MnFePdNi₉ [P4mm, no. 99]
functional: DFT (PBE)
volume: 12 Å³/atom